DFT results

DFT (PBEsol) run on CsTlCl2 [No. 160] finished: lattice constant a = 4.573 Å, lattice constant c = 23.73 Å
DFT (PBEsol) run on In8As3Sb5 [No. 8] finished: computed gap between filled and empty levels = 0.000 eV
DFT-LDA run on Sn3S4Se2 [R3], sheet, 1 layer finished: hole mass (harmonic mean over directions) = 0.493 m_e
BEEF-vdW run on BaRuPtO6 [No. 149], neutral copper interstitial defect, relative to the pure elements, supercell of 27 atoms (remark: doubtful: it includes the strain energy of another functional's geometry) finished: defect formation energy = 0.43 eV
DFT (PBEsol) run on HgAs2(10-11) surface [No. 164], 8.4 Å thick film (remark: doubtful) finished: work function = 4.56 eV
MEAM (force field) run on MnFe2Ni(11-20) surface [No. 166], 7.3 Å thick film finished: surface energy = 2.01 J/m2
HISS run on Zr6FeCo5(010) surface [No. 65], 20.0 Å thick film finished: computed band gap = 0.00 eV
EAM (force field) run on NiAgCu2 [R3m] finished: bulk modulus = 118 GPa